Relaxed structures from a DFT study of Ni(iPr-dad)2 adsorbed on Al/Ni-terminated NiAl(110) precovered with 1.8 CH3CH(CH2)CH3 per nm²

They can include metastable forms and reference structures, such as a clean host or a free molecule. Learned potentials proposed many of the starting structures, and made any amorphous part.

A slab (Al56C28H59N4Ni57), relaxed in rev-vdW-DF2 with the first 56 atoms held:
204
Lattice="14.112 0 0 -4.704 11.6418 0 0 0 30" pbc="T T F"
Ni 0 0 6
Ni 7.056 0 6
Al 4.704 0.832 6
Al 11.76 0.832 6
Ni 2.352 1.663 6
Ni 9.408 1.663 6
Al 0 2.495 6
Al 7.056 2.495 6
Ni 4.704 3.326 6
Ni 11.76 3.326 6
Al 2.352 4.158 6
Al 9.408 4.158 6
Ni 0 4.989 6
Ni 7.056 4.989 6
Al -2.352 5.821 6
Al 4.704 5.821 6
Ni 2.352 6.652 6
Ni 9.408 6.652 6
Al 0 7.484 6
Al 7.056 7.484 6
Ni -2.352 8.316 6
Ni 4.704 8.316 6
Al 2.352 9.147 6
Al 9.408 9.147 6
Ni 0 9.979 6
Ni 7.056 9.979 6
Al -2.352 10.81 6
Al 4.704 10.81 6
Ni 3.528 0 8.037
Ni 10.584 0 8.037
Al 1.176 0.832 8.037
Al 8.232 0.832 8.037
Ni 5.88 1.663 8.037
Ni 12.936 1.663 8.037
Al 3.528 2.495 8.037
Al 10.584 2.495 8.037
Ni 1.176 3.326 8.037
Ni 8.232 3.326 8.037
Al -1.176 4.158 8.037
Al 5.88 4.158 8.037
Ni 3.528 4.989 8.037
Ni 10.584 4.989 8.037
Al 1.176 5.821 8.037
Al 8.232 5.821 8.037
Ni -1.176 6.652 8.037
Ni 5.88 6.652 8.037
Al 3.528 7.484 8.037
Al 10.584 7.484 8.037
Ni 1.176 8.316 8.037
Ni 8.232 8.316 8.037
Al -1.176 9.147 8.037
Al 5.88 9.147 8.037
Ni -3.528 9.979 8.037
Ni 3.528 9.979 8.037
Al 1.176 10.81 8.037
Al 8.232 10.81 8.037
Ni 7.039 0 10.04
Ni 9.395 1.661 10.017
Ni 4.699 3.323 10.023
Al 2.369 4.175 10.032
Ni 0.008 5.007 10.018
Ni 2.35 6.662 10.036
Ni -2.336 8.329 10.001
Ni 4.679 8.295 10.007
Ni 0.006 9.994 10.04
Al -2.328 10.832 10.036
Al 4.677 10.798 10.038
Al 4.698 0.84 10.066
Al 11.783 0.835 10.101
Ni 2.326 1.674 10.094
Al 0 2.494 10.089
Al 7.043 2.491 10.059
Ni 11.77 3.334 10.077
Al 9.41 4.165 10.088
Ni 7.071 4.992 10.088
Al 4.704 5.813 10.06
Al 11.749 5.828 10.076
Ni 9.379 6.646 10.101
Al 0.005 7.499 10.064
Al 7.048 7.491 10.084
Al 2.342 9.151 10.061
Al 9.394 9.153 10.086
Ni 7.054 9.982 10.087
Ni 0.014 0.005 10.168
Ni 1.246 3.443 11.946
Ni -3.419 10.017 11.92
Ni 5.793 11.596 11.945
Ni 3.535 0.018 12.002
Ni 5.865 1.657 12.001
Ni 8.17 3.249 11.99
Ni 3.51 5.007 11.993
Ni 5.85 6.632 11.994
Ni -1.151 6.702 11.988
Ni 1.184 8.344 12.001
Ni 3.484 9.976 11.993
Ni 12.977 1.714 12.105
Al 10.591 2.417 12.075
Al -1.151 4.236 12.122
Ni 10.618 4.986 12.062
Al 10.639 7.527 12.086
Ni 8.201 8.279 12.053
Al 5.788 9.111 12.11
Al 8.206 0.809 12.17
Al 3.552 2.511 12.182
Al 5.827 4.147 12.165
Al 1.177 5.872 12.162
Al 3.519 7.491 12.179
Al -1.15 9.171 12.194
Al 1.161 10.823 12.22
Al 8.155 10.783 12.231
Al 1.214 0.839 12.315
Al 8.199 5.825 12.252
H 10.256 4.7 13.844
H 13.134 1.674 13.941
C 9.127 4.852 13.873
H 8.466 8.652 13.926
C 0.123 1.391 14.024
C 8.274 9.764 14.046
H 8.754 3.817 14.052
H 1.201 3.262 14.318
H 11.053 0.183 14.493
H 9.239 10.092 14.473
H 0.058 0.433 14.566
H 3.184 6.734 14.676
H 6.264 9.338 14.684
H 7.421 1.71 14.917
C 0.775 2.448 14.945
H 6.698 5.694 14.936
H 8.97 6.74 14.944
H 0.773 6.085 14.978
H -2.614 9.369 14.978
H 2.672 1.364 15.05
C 7.144 9.876 15.094
H 8.262 0.167 15.235
C 8.87 5.661 15.172
H -1.063 3.572 15.318
H -1.344 7.538 15.257
C 6.695 11.303 15.403
H 1.096 11.56 15.447
C 0.779 7.034 15.524
C 7.657 0.964 15.693
C 1.924 1.814 15.727
C 7.454 5.395 15.681
C -0.381 7.826 15.682
H 4.208 8.754 15.726
H 12.221 0.249 15.843
C 3.155 6.866 15.781
H 5.262 7.313 15.755
C -0.254 3.082 15.886
H 7.317 4.318 15.883
H 10.934 5.529 15.881
H 4.175 4.972 16.034
H 5.18 2.195 16.07
H 2.404 4.837 16.052
N 1.88 7.541 16.065
C -2.636 9.473 16.075
H 5.863 11.294 16.125
C 9.914 5.312 16.238
C 4.336 7.748 16.155
H 7.848 8.135 16.226
H -0.987 10.835 16.161
C 6.36 0.393 16.272
H -3.37 10.255 16.315
H 1.541 1.012 16.381
H 2.438 2.551 16.363
C 3.248 5.46 16.378
N -0.187 8.942 16.372
C 7.551 9.179 16.398
H 8.26 1.453 16.475
H -0.715 2.316 16.534
H 0.207 3.843 16.538
H 9.866 4.239 16.492
H -2.997 8.53 16.517
H 7.253 5.942 16.616
C -1.282 9.883 16.644
C 5.488 1.503 16.869
H 8.408 9.701 16.857
Ni 1.575 9.127 17.036
H 6.725 9.187 17.127
H 9.747 5.889 17.163
H 4.441 7.853 17.245
N 1.964 10.957 17.226
H 4.583 1.093 17.339
H 3.255 5.485 17.478
H 6.037 2.085 17.626
C -1.378 10.122 18.154
H -2.114 10.912 18.369
C 2.579 11.262 18.368
H 7.553 0.644 18.638
H -0.406 10.42 18.569
H 0.665 7.019 18.703
N 2.44 8.992 18.708
H -1.702 9.198 18.661
H 3.144 7.054 18.818
C 2.861 10.158 19.192
C 2.572 7.741 19.466
C 1.18 7.132 19.667
H 1.258 6.144 20.145
H 3.37 10.255 20.152
H 0.57 7.786 20.309
H 4.336 8.266 20.654
C 3.322 7.862 20.79
H 3.417 6.863 21.24
H 2.782 8.5 21.506

A slab (Al56C28H59N4Ni57), relaxed in rev-vdW-DF2 with the first 56 atoms held:
204
Lattice="14.112 0 0 -4.704 11.6418 0 0 0 30" pbc="T T F"
Ni 0 0 6
Ni 7.056 0 6
Al 4.704 0.832 6
Al 11.76 0.832 6
Ni 2.352 1.663 6
Ni 9.408 1.663 6
Al 0 2.495 6
Al 7.056 2.495 6
Ni 4.704 3.326 6
Ni 11.76 3.326 6
Al 2.352 4.158 6
Al 9.408 4.158 6
Ni 0 4.989 6
Ni 7.056 4.989 6
Al -2.352 5.821 6
Al 4.704 5.821 6
Ni 2.352 6.652 6
Ni 9.408 6.652 6
Al 0 7.484 6
Al 7.056 7.484 6
Ni -2.352 8.316 6
Ni 4.704 8.316 6
Al 2.352 9.147 6
Al 9.408 9.147 6
Ni 0 9.979 6
Ni 7.056 9.979 6
Al -2.352 10.81 6
Al 4.704 10.81 6
Ni 3.528 0 8.037
Ni 10.584 0 8.037
Al 1.176 0.832 8.037
Al 8.232 0.832 8.037
Ni 5.88 1.663 8.037
Ni 12.936 1.663 8.037
Al 3.528 2.495 8.037
Al 10.584 2.495 8.037
Ni 1.176 3.326 8.037
Ni 8.232 3.326 8.037
Al -1.176 4.158 8.037
Al 5.88 4.158 8.037
Ni 3.528 4.989 8.037
Ni 10.584 4.989 8.037
Al 1.176 5.821 8.037
Al 8.232 5.821 8.037
Ni -1.176 6.652 8.037
Ni 5.88 6.652 8.037
Al 3.528 7.484 8.037
Al 10.584 7.484 8.037
Ni 1.176 8.316 8.037
Ni 8.232 8.316 8.037
Al -1.176 9.147 8.037
Al 5.88 9.147 8.037
Ni -3.528 9.979 8.037
Ni 3.528 9.979 8.037
Al 1.176 10.81 8.037
Al 8.232 10.81 8.037
Ni 7.039 0.003 10.038
Ni 9.395 1.666 10.021
Ni 4.699 3.323 10.021
Al 2.368 4.176 10.033
Ni 0.008 5.007 10.019
Ni 2.349 6.664 10.035
Ni -2.337 8.329 10.003
Ni 4.677 8.296 10.007
Ni 0.006 9.994 10.04
Al -2.328 10.831 10.037
Al 4.676 10.8 10.037
Al 4.699 0.841 10.065
Al 11.784 0.835 10.099
Ni 2.326 1.674 10.093
Al -0.001 2.494 10.09
Al 7.048 2.497 10.069
Ni 11.766 3.335 10.07
Al 9.406 4.166 10.086
Ni 7.068 4.995 10.085
Al 4.701 5.814 10.058
Al 11.749 5.829 10.075
Ni 9.378 6.649 10.102
Al 0.004 7.5 10.065
Al 7.048 7.495 10.086
Al 2.341 9.152 10.061
Al 9.393 9.154 10.086
Ni 7.053 9.984 10.083
Ni 0.015 0.005 10.168
Ni 1.243 3.445 11.944
Ni -3.418 10.015 11.921
Ni 5.792 11.598 11.944
Ni 3.536 0.018 12.001
Ni 5.863 1.658 12.001
Ni 8.181 3.267 12.013
Ni 3.508 5.01 11.994
Ni 5.844 6.634 11.991
Ni -1.151 6.699 11.99
Ni 1.185 8.346 12.002
Ni 3.484 9.978 11.992
Ni 12.98 1.706 12.106
Al 10.601 2.416 12.073
Al -1.155 4.232 12.12
Ni 10.618 4.985 12.055
Al 10.639 7.524 12.09
Ni 8.206 8.285 12.063
Al 5.788 9.114 12.105
Al 8.206 0.814 12.165
Al 3.551 2.513 12.178
Al 5.823 4.149 12.16
Al 8.193 5.832 12.238
Al 1.176 5.874 12.163
Al 3.516 7.492 12.184
Al -1.15 9.169 12.198
Al 1.162 10.825 12.219
Al 8.153 10.784 12.229
Al 1.218 0.838 12.316
H 10.227 4.686 13.835
C 9.096 4.811 13.846
H 13.144 1.648 13.948
H 8.471 8.634 13.923
C 0.14 1.396 14.028
H 8.745 3.763 14.019
C 8.269 9.747 14.036
H 1.147 3.311 14.274
H 11.097 0.197 14.522
H 9.23 10.082 14.465
H 0.102 0.445 14.588
H 6.245 9.353 14.661
H 2.989 6.493 14.84
H 7.534 1.684 14.861
C 0.771 2.488 14.921
H 6.635 5.657 14.886
H 8.916 6.679 14.947
H 2.706 1.471 14.999
H 0.668 6.167 15.01
H -2.662 9.495 14.993
C 7.139 9.86 15.083
H 8.332 0.127 15.227
C 8.806 5.598 15.155
H -1.105 3.537 15.321
H -1.429 7.661 15.278
H 4.064 8.689 15.318
C 6.729 11.291 15.421
H 1.159 11.576 15.396
C 7.379 5.332 15.634
C 0.679 7.108 15.57
C 7.736 0.947 15.656
C 1.967 1.922 15.684
H 5.146 7.316 15.686
C -0.464 7.926 15.715
H 7.229 4.252 15.808
H 12.273 0.205 15.868
H 5.273 2.238 15.936
C -0.262 3.091 15.877
H 10.855 5.448 15.904
C 3.04 6.866 15.885
C 4.217 7.825 15.983
N 1.782 7.586 16.131
C -2.683 9.621 16.087
H -0.999 10.943 16.132
H 5.9 11.291 16.147
C 6.415 0.422 16.22
C 9.827 5.226 16.236
H 7.774 8.07 16.178
H 2.478 2.701 16.27
H -3.404 10.421 16.312
H 1.637 1.134 16.384
H 8.336 1.44 16.439
H 4.073 5.045 16.437
N -0.251 9.037 16.407
C 7.525 9.122 16.372
H -0.674 2.317 16.547
H 0.179 3.883 16.505
H 9.772 4.149 16.467
H -3.059 8.692 16.548
H 7.17 5.858 16.579
C -1.32 10.016 16.647
C 5.553 1.567 16.764
H 2.32 5.002 16.759
C 3.215 5.641 16.787
H 8.405 9.599 16.834
H 4.328 8.203 17.012
Ni 1.503 9.185 17.094
H 6.703 9.151 17.106
H 4.631 1.189 17.229
H 9.642 5.785 17.168
N 1.97 11.009 17.214
H 6.098 2.162 17.513
H 3.404 5.932 17.83
C -1.411 10.308 18.148
H -2.127 11.124 18.335
C 2.589 11.334 18.348
H 7.609 0.713 18.577
H -0.432 10.595 18.553
H -1.759 9.411 18.684
N 2.329 9.092 18.778
H 2.044 7.068 19.024
C 2.807 10.255 19.221
H 4.499 7.543 19.373
C 2.366 7.91 19.654
C 3.768 7.607 20.192
H 3.302 10.363 20.189
H 0.345 8.271 20.37
H 3.764 6.646 20.728
C 1.341 8.061 20.783
H 4.109 8.38 20.896
H 1.287 7.137 21.378
H 1.617 8.887 21.456

A slab (Al56C28H59N4Ni57), relaxed in rev-vdW-DF2 with the first 56 atoms held:
204
Lattice="14.112 0 0 -4.704 11.6418 0 0 0 30" pbc="T T F"
Ni 0 0 6
Ni 7.056 0 6
Al 4.704 0.832 6
Al 11.76 0.832 6
Ni 2.352 1.663 6
Ni 9.408 1.663 6
Al 0 2.495 6
Al 7.056 2.495 6
Ni 4.704 3.326 6
Ni 11.76 3.326 6
Al 2.352 4.158 6
Al 9.408 4.158 6
Ni 0 4.989 6
Ni 7.056 4.989 6
Al -2.352 5.821 6
Al 4.704 5.821 6
Ni 2.352 6.652 6
Ni 9.408 6.652 6
Al 0 7.484 6
Al 7.056 7.484 6
Ni -2.352 8.316 6
Ni 4.704 8.316 6
Al 2.352 9.147 6
Al 9.408 9.147 6
Ni 0 9.979 6
Ni 7.056 9.979 6
Al -2.352 10.81 6
Al 4.704 10.81 6
Ni 3.528 0 8.037
Ni 10.584 0 8.037
Al 1.176 0.832 8.037
Al 8.232 0.832 8.037
Ni 5.88 1.663 8.037
Ni 12.936 1.663 8.037
Al 3.528 2.495 8.037
Al 10.584 2.495 8.037
Ni 1.176 3.326 8.037
Ni 8.232 3.326 8.037
Al -1.176 4.158 8.037
Al 5.88 4.158 8.037
Ni 3.528 4.989 8.037
Ni 10.584 4.989 8.037
Al 1.176 5.821 8.037
Al 8.232 5.821 8.037
Ni -1.176 6.652 8.037
Ni 5.88 6.652 8.037
Al 3.528 7.484 8.037
Al 10.584 7.484 8.037
Ni 1.176 8.316 8.037
Ni 8.232 8.316 8.037
Al -1.176 9.147 8.037
Al 5.88 9.147 8.037
Ni -3.528 9.979 8.037
Ni 3.528 9.979 8.037
Al 1.176 10.81 8.037
Al 8.232 10.81 8.037
Ni 7.068 0.001 10.024
Ni 14.079 0.004 10.014
Al 4.724 0.828 10.044
Ni 9.402 1.65 10.009
Al 9.399 4.15 10.04
Ni 7.052 4.99 10.028
Al 4.725 5.839 10.05
Ni 9.395 6.648 10.014
Ni 2.366 6.662 10.017
Al 9.392 9.136 10.043
Ni 7.05 9.983 10.038
Al 11.767 0.844 10.102
Ni 2.374 1.682 10.059
Al 0.004 2.49 10.132
Al 7.054 2.498 10.053
Ni 4.69 3.327 10.081
Ni 11.78 3.339 10.1
Al 2.361 4.165 10.07
Ni -0.011 4.939 10.112
Al 11.758 5.821 10.055
Al 0.007 7.471 10.074
Al 7.049 7.489 10.077
Ni -2.325 8.325 10.099
Ni 4.705 8.32 10.054
Al 2.357 9.155 10.057
Ni -0.022 9.958 10.103
Al -2.361 10.795 10.071
Al 4.708 10.805 10.066
Ni 3.579 0.011 11.927
Ni 10.548 4.985 11.945
Ni 5.897 1.661 11.98
Ni 1.297 3.332 12.045
Ni 8.218 3.329 11.976
Ni 3.593 5.077 11.951
Ni -1.188 6.623 11.978
Ni 5.88 6.663 12.023
Ni 1.205 8.341 11.975
Ni 8.226 8.312 12.002
Ni -3.607 9.922 11.952
Ni 3.536 9.976 12.001
Ni 5.856 11.629 12.001
Al 1.183 0.746 12.057
Ni 12.925 1.649 12.109
Al 10.511 2.474 12.098
Al 1.183 5.873 12.12
Al 10.56 7.443 12.143
Al 8.229 0.828 12.164
Al 5.908 4.162 12.167
Al 8.231 5.816 12.153
Al 3.525 7.508 12.216
Al 5.878 9.156 12.211
Al 1.215 10.824 12.168
Al 8.209 10.802 12.185
Al 3.59 2.465 12.259
Al -1.234 4.162 12.336
Al -1.162 9.113 12.458
H 13.251 1.946 14.018
C 2.585 3.09 13.998
H 1.477 3.3 13.974
C 12.853 3 14.1
H 3.015 4.049 14.331
C -1.484 9.604 14.426
H 10.77 2.501 14.464
H 8.156 8.328 14.454
H -1.222 10.677 14.502
H 2.852 1.006 14.585
H -0.43 3.509 14.63
H 10.944 4.989 14.639
H -0.685 6.848 14.624
H -2.583 9.561 14.57
H 6.837 6.269 14.78
H 7.625 1.107 14.931
H 5.031 2.147 14.935
C 11.623 2.95 15.025
H 9.358 0.711 15.113
C 2.851 2.002 15.073
H 4.35 5.787 15.237
H 2.153 6.021 15.233
C 6.206 6.95 15.358
H 0.308 8.946 15.423
H 3.268 10.325 15.387
H 7.598 10.544 15.373
C 11.18 4.33 15.492
H -2.209 7.191 15.458
C -1.121 7.342 15.51
C -0.787 8.829 15.55
H 9.34 10.178 15.507
C 8.396 0.77 15.643
C 4.844 6.683 15.616
C 8.054 8.443 15.562
H 0.785 1.709 15.72
C 4.232 2.214 15.693
H 12.152 1.016 15.903
H 8.886 6.446 15.87
H 10.075 7.765 15.898
N 6.662 8.088 15.871
C 8.339 9.903 15.876
H 10.281 4.259 16.128
H 11.978 4.81 16.082
H 1.167 11.296 16.133
C 1.763 1.968 16.151
C 11.889 2.035 16.226
H 4.299 3.209 16.166
C 9.057 7.482 16.198
C 3.31 11.049 16.22
C 2.201 6.117 16.329
H 2.277 8.262 16.279
H 8.472 1.534 16.433
H -0.76 6.821 16.411
N 4.237 7.596 16.36
H 4.433 1.459 16.469
H 1.667 2.947 16.649
H 2.758 5.259 16.738
H 1.173 6.061 16.711
H 12.724 2.429 16.828
C 2.832 7.437 16.765
H 2.001 1.214 16.921
H 11.005 1.964 16.879
Ni 5.386 9.005 16.914
C -1.186 9.415 16.914
C 1.937 11.102 16.893
H 8.291 10.117 16.954
H -0.987 10.496 16.964
H -2.265 9.266 17.088
N 4.362 10.559 17.127
H 9.005 7.506 17.298
H 1.697 10.156 17.396
H 6.591 0.269 17.639
H -0.642 8.927 17.741
C 4.627 11.242 18.238
C 2.724 7.608 18.283
H 8.797 0.513 18.512
N 6.18 9.573 18.538
H 6.381 6.931 18.568
H 1.667 7.611 18.591
H 3.192 8.547 18.609
H 8.074 8.751 18.595
H 3.233 6.775 18.793
C 5.657 10.695 19.024
C 7.205 8.819 19.272
C 6.695 7.394 19.514
H 7.484 6.776 19.968
H 5.987 11.149 19.96
H 5.828 7.412 20.193
H 8.089 10.474 20.403
C 7.684 9.466 20.57
H 8.485 8.85 21.001
H 6.875 9.53 21.314

A slab (Al56C28H59N4Ni57), relaxed in rev-vdW-DF2 with the first 56 atoms held:
204
Lattice="14.112 0 0 -4.704 11.6418 0 0 0 30" pbc="T T F"
Ni 0 0 6
Ni 7.056 0 6
Al 4.704 0.832 6
Al 11.76 0.832 6
Ni 2.352 1.663 6
Ni 9.408 1.663 6
Al 0 2.495 6
Al 7.056 2.495 6
Ni 4.704 3.326 6
Ni 11.76 3.326 6
Al 2.352 4.158 6
Al 9.408 4.158 6
Ni 0 4.989 6
Ni 7.056 4.989 6
Al -2.352 5.821 6
Al 4.704 5.821 6
Ni 2.352 6.652 6
Ni 9.408 6.652 6
Al 0 7.484 6
Al 7.056 7.484 6
Ni -2.352 8.316 6
Ni 4.704 8.316 6
Al 2.352 9.147 6
Al 9.408 9.147 6
Ni 0 9.979 6
Ni 7.056 9.979 6
Al -2.352 10.81 6
Al 4.704 10.81 6
Ni 3.528 0 8.037
Ni 10.584 0 8.037
Al 1.176 0.832 8.037
Al 8.232 0.832 8.037
Ni 5.88 1.663 8.037
Ni 12.936 1.663 8.037
Al 3.528 2.495 8.037
Al 10.584 2.495 8.037
Ni 1.176 3.326 8.037
Ni 8.232 3.326 8.037
Al -1.176 4.158 8.037
Al 5.88 4.158 8.037
Ni 3.528 4.989 8.037
Ni 10.584 4.989 8.037
Al 1.176 5.821 8.037
Al 8.232 5.821 8.037
Ni -1.176 6.652 8.037
Ni 5.88 6.652 8.037
Al 3.528 7.484 8.037
Al 10.584 7.484 8.037
Ni 1.176 8.316 8.037
Ni 8.232 8.316 8.037
Al -1.176 9.147 8.037
Al 5.88 9.147 8.037
Ni -3.528 9.979 8.037
Ni 3.528 9.979 8.037
Al 1.176 10.81 8.037
Al 8.232 10.81 8.037
Ni 7.05 0.001 10.039
Ni 2.347 1.694 10.039
Ni 9.385 1.651 10.011
Al 7.027 2.483 10.033
Ni 4.687 3.335 10.03
Ni 2.371 6.665 10.001
Al 0.017 7.508 10.05
Ni -2.33 8.345 10.006
Ni 4.694 8.307 10.02
Al 9.419 9.153 10.047
Ni 0.01 9.997 10.045
Ni 14.093 0.003 10.074
Al 4.696 0.843 10.062
Al 11.746 0.831 10.061
Al -0.006 2.508 10.133
Ni 11.793 3.344 10.149
Al 2.327 4.163 10.095
Al 9.41 4.165 10.093
Ni -0.033 4.99 10.091
Ni 7.074 4.991 10.095
Al 4.707 5.815 10.057
Al 11.734 5.825 10.097
Ni 9.375 6.638 10.093
Al 7.043 7.485 10.061
Al 2.352 9.156 10.07
Ni 7.063 9.998 10.073
Al -2.341 10.836 10.051
Al 4.687 10.797 10.055
Ni 8.131 3.244 11.94
Ni -1.158 6.721 11.947
Ni 8.235 8.332 11.948
Ni 3.548 0.021 12.001
Ni 12.873 1.584 12.026
Ni 5.866 1.668 11.994
Ni 3.533 5.02 11.992
Ni 5.873 6.636 11.991
Ni 1.187 8.369 12.011
Ni -3.503 10.005 11.967
Ni 3.521 9.968 12.01
Ni 5.784 11.595 11.974
Al 1.23 0.828 12.109
Al 10.503 2.482 12.071
Ni 1.192 3.372 12.126
Ni 10.584 4.996 12.104
Al 1.215 5.903 12.065
Al 10.621 7.556 12.089
Al 5.864 9.099 12.145
Al 8.201 0.812 12.203
Al 3.535 2.513 12.173
Al 5.839 4.157 12.173
Al 3.542 7.486 12.166
Al -1.169 9.185 12.192
Al 1.177 10.843 12.205
Al 8.258 10.755 12.247
Al -1.169 4.215 12.321
Al 8.212 5.864 12.317
C 12.396 0.252 13.925
H 12.635 1.357 13.922
H 0.925 3.314 14.02
H 10.321 5.017 13.963
H 11.299 0.235 14.103
C -0.078 3.835 14.089
C 9.255 5.402 14.064
H 8.053 3.615 14.352
H 0.016 5.987 14.39
H 1.592 7.927 14.544
H 3.287 9.71 14.451
H -0.697 3.065 14.579
H 9.397 6.37 14.581
H 8.039 9.174 14.749
H -0.962 7.887 14.935
H -3.065 8.515 14.945
H 3.697 3.153 15.007
C 8.505 4.411 14.985
C 0.067 5.069 15.015
H 6.652 5.58 15.005
H 9.454 11.195 15.003
H 2.254 5.075 15.068
C 1.083 8.655 15.184
C 8.367 11.302 15.193
H 5.311 2.463 15.304
H 3.55 0.719 15.439
H 10.241 3.166 15.443
C -0.313 8.629 15.402
H -2.067 5.215 15.456
C 7.78 9.926 15.513
H 7.808 0.261 15.605
C 3.178 9.737 15.564
H 6.682 9.991 15.561
C 7.369 5.131 15.713
H 3.563 7.593 15.738
H 4.748 11.219 15.66
C 4.339 2.684 15.77
C 1.399 5.107 15.766
H 5.018 8.604 15.799
N 1.736 9.622 15.824
C 9.442 3.713 15.973
C -1.108 5.13 15.99
C -3.04 8.51 16.046
C 3.716 11.088 16.021
C 3.966 8.545 16.116
H 13.304 1.594 16.202
H 1.617 2.011 16.169
N -0.753 9.552 16.245
H -2.543 10.59 16.18
C 3.692 1.402 16.295
H 7.773 5.947 16.338
C 12.87 0.6 16.389
H 6.818 4.439 16.368
H 1.481 6.03 16.362
H -2.689 7.526 16.392
H 10.041 8.64 16.396
H 1.485 4.251 16.452
H 8.131 9.563 16.491
H 11.794 0.735 16.594
H 8.891 2.987 16.594
H 4.487 3.419 16.576
H -1.145 4.218 16.609
H 9.923 4.444 16.646
C -2.176 9.637 16.607
H -1.011 5.993 16.668
C 2.327 1.669 16.937
Ni 0.623 10.653 16.939
H 3.713 11.189 17.116
N 4.607 0.707 17.213
H 3.936 8.517 17.216
H 13.341 0.192 17.298
H 1.92 0.76 17.402
H 2.392 2.448 17.713
C -2.303 9.705 18.132
C 4.973 1.288 18.353
H 1.175 8.346 18.447
H -3.349 9.892 18.42
H -1.671 10.501 18.547
H -1.986 8.748 18.577
N 1.457 10.977 18.604
H 4.621 2.278 18.653
H 3.166 9.815 18.664
C 5.857 0.519 19.132
C 2.293 10 19.315
C 1.523 8.681 19.435
H 2.165 7.9 19.869
H 6.245 0.86 20.093
H 0.642 8.813 20.083
H 3.413 11.381 20.596
C 2.817 10.461 20.673
H 3.464 9.678 21.092
H 1.995 10.633 21.385
